amorphous InGaZnO4 of low density (4.75 g/cm³), O atom (bonded to 1 In, 1 Ga and 2 Zn; 3.10 Å from the defect) at an O vacancy holding one H (charge +1; as H on metal; the missing O was bonded to 3 In; nearest metals In at 1.9 Å, In at 2.1 Å, In at 2.1 Å, Zn at 3.2 Å and Zn at 3.4 Å) by DFT (r2SCAN) (remark: such values missed their lab check; a learned potential made the glass) => oxygen-17 quadrupolar coupling C_Q 3.78 MHz, η_Q 0.58